Calculated properties

At the DFT (r2SCAN) level, TcIn₂₂Sc₈MgS₄₈ (R3, No. 146) shows a bulk modulus of 84 GPa.